First-principles data

At the HSE level, palladium phosphide (PdP3) (Im-3) shows a mean density of states in a window of roughly ±0.4 eV centred on EF of 0.337 states/eV per atom.
According to WC, manganese chromium tungsten oxide (MnCr2WO8) (Cmmm) (remark: not the ground state) has a mean density of states in a window of roughly ±0.4 eV centred on EF of 0.390 states/eV per atom, a degree of spin polarisation around EF of 59.57 % and a highest spin moment of any atom of 3.052 Bohr magnetons.